Simulation summary

r²SCAN+rVV10 predicts that PBrCl4 (space group P4/nmm) has a magnetization M of 0.00 μ_B/atom.